scandium bismuth gallium oxide ScBi5Ga2O2 (space group I4/mmm); PBEsol (remark: doubtful: the cell and its end members may not have kept one structure); ΔE_mix vs. Pm-3m Sc3GaO and Pm-3m Bi3GaO -70.20 meV atom⁻¹
scandium bismuth gallium oxide Sc2BiGaO (space group P4/mmm); rMS-RPBEl (remark: doubtful: the cell and its end members may not have kept one structure); ΔE_mix vs. Pm-3m Sc3GaO and Pm-3m Bi3GaO -21.39 meV atom⁻¹